Computed values

formula; symmetry; method; DOS effective mass of electrons in the n region [m_e]; theoretical difference between the lowest direct and fundamental band gaps (E_dir − Eg) [eV]
Zn2Ga2O5; R3m; HSE06 with spin-orbit coupling; 0.27; 0.00